First-principles data

We ran r2SCAN+D4 on hexagonal Ge2Sb2Te5 [P-3m1, no. 164] and found that its minimum energy spacing between the highest and second-highest valence bands near the band edge is 0.39 eV, its minimum eigenvalue of the hole effective-mass tensor is 0.07 m_0, its largest principal effective mass of holes is 0.95 m_0, its separation ΔE between the top valence band and the next lower band at the hole band edge is 0.69 eV and its n-type Fermi surface complexity factor Nv*K* is 12.1.